CsRbTl2BrCl5 (Imm2, orthorhombic) by PBEsol+D3(BJ) (remark: doubtful: the cell and its end members may not have kept one structure) => mixing energy relative to Cs2Tl2BrCl5 and Rb2Tl2BrCl5 in the I4mm structure 0.353 meV per atom